DFT results

niobium digermanide (NbGe2) (P3_212)
functional: optB86b-vdW
density of states within about 0.4 eV of the Fermi level: 0.356 states/eV per atom

Hf3Zr3CoSb2 (P-62m), Sc-on-Hf substitution, 11.1% Sc substitution
functional: HISS
density of states within about 0.4 eV of the Fermi level: 0.500 states/eV per atom

Ce5Fe2B6 (R-3m), neutral Ce vacancy (14-fold site), 52 atoms/cell
functional: r2SCAN
remark: doubtful: this method may have relaxed the cell to another structure than the given one
density of states within about 0.4 eV of the Fermi level: 1.090 states/eV per atom

LaY5As6 (C2/m), neutral He interstitial, 36-atom cell
functional: PBEsol
density of states within about 0.4 eV of the Fermi level: 0.119 states/eV per atom

Ta3Mo3C4 (P4mm), neutral Ta on the Mo site (site 1 of 3), 40 atoms/cell
functional: PBEsol
density of states within about 0.4 eV of the Fermi level: 0.474 states/eV per atom

La2MnIr3Si4 (C222), As substituting for Si (site 3 of 3), 1 in 12
functional: r2SCAN
density of states within about 0.4 eV of the Fermi level: 0.576 states/eV per atom
spin polarisation near the Fermi level: -0.75 %
net spin moment of the cell: 9.352 μB
largest spin moment on one atom: 3.347 μB

YMgZn11 (P1), short dopant–dopant distance
functional: r2SCAN+rVV10
density of states within about 0.4 eV of the Fermi level: 0.223 states/eV per atom

Zr6MoAg (C2/m), Pb substituting for Mo, 1 in 4
functional: r2SCAN+SOC
density of states within about 0.4 eV of the Fermi level: 1.008 states/eV per atom

Sr3ScTa2O9 (P-3m1)
functional: PBEsol
density of states within about 0.4 eV of the Fermi level: 0.183 states/eV per atom

Ta2Ru5Co (P4/mmm), neutral Ru vacancy (next to 8 Ru and 4 Ta), 32 atoms/cell
functional: PBEsol
density of states within about 0.4 eV of the Fermi level: 1.112 states/eV per atom

TiFeH (Pmma)
functional: PBEsol
density of states within about 0.4 eV of the Fermi level: 0.623 states/eV per atom
shear modulus (Hill average): 86.11 GPa
Young's modulus (Hill average): 226.2 GPa
Poisson's ratio (Hill average): 0.314
longitudinal speed of sound in a polycrystal: 7.046 km/s
transverse speed of sound in a polycrystal: 3.672 km/s

ordered HfAs0.5P0.5 (R-3m), Zr-on-Hf substitution, substitution level 1/32
functional: r2SCAN
density of states within about 0.4 eV of the Fermi level: 0.393 states/eV per atom

MgZrCo (Cmcm), neutral Co vacancy, 36 atoms/cell
functional: HSE06
density of states within about 0.4 eV of the Fermi level: 0.494 states/eV per atom

ScTiSnN (P-3m1), C-on-N substitution (next to 6 Ti), substitution level 1/8
functional: r2SCAN
density of states within about 0.4 eV of the Fermi level: 0.477 states/eV per atom

CaMgAl4 (F-43m), Sr-on-Ca substitution, substitution level 1/8
functional: PBEsol
remark: doubtful
density of states within about 0.4 eV of the Fermi level: 0.545 states/eV per atom

TiMo2Se6 (P3m1)
functional: HISS
density of states within about 0.4 eV of the Fermi level: 0.074 states/eV per atom